First-principles data

Ti6CN (space group P-31c) / linear response in LDA / largest Stoner product: 0.51
MgHoGe (space group P-62m, no. 189) / linear response in LDA / largest Stoner product: 0.70
Zr8N7 (space group C2/m, no. 12) / linear response in LDA / largest Stoner product: 0.32